Formula & Symmetry & Case & Method & Remark & Result \\
\hline
α-cristobalite SiO2(101) at a coverage of 4.9 NH2 nm⁻² & - & band of the Si-N stretch of NH2 bonded to Si (mixed with the motion of the slab's own bonds; 4 modes per cell) at the reacting site after the step N-H* + HfCl4 → N-HfCl3* + HCl, computational cell 1.6 nm² in area & PBEsol & not checked against measurements; one of several forms of this termination; the product may have lower forms & infrared intensity (per cell, field normal to the surface) 73 km/mol \\
diamond cubic Si & Fd-3m & Zn on Si's site next to Zn on Si's site, net spin 2 μB at charge 0 and 1 μB at charge -1 & HSE06 & the spin is unsure; such values missed their lab check & emission width at 0 K (electron capture at charge 0) 0.07 eV; emission width at 0 K (hole capture at charge -1) 0.08 eV \\
dangling bond on a Ge atom back-bonded to two Ge and one Si, near the interface between SiO2 and unstrained Si0.25Ge0.75(001) & - & 0.5 Å into the Si0.25Ge0.75 from interface 2, total charge 0, reaction: Ge• + HCl → Ge-Cl + H & r2SCAN + transition-state theory with a kT/h prefactor & one path at one site in one model; the released atom ends up bonded, not free; more than one step, with one saddle converged; not checked against measurements & log10 of the zero-point-corrected reverse rate per second (at 125 °C) 1.6; log10 of the zero-point-corrected reverse rate per second (at 400 °C) 6.4 \\
TaN (tantalum mononitride) & P-6m2, No. 187 & hafnium diffusing by the vacancy mechanism, replacing tantalum, with a tantalum-site vacancy as its partner & PBEsol on r2SCAN geometries & not checked against measurements & solute-vacancy binding energy (positive if they attract) 0.28 eV \\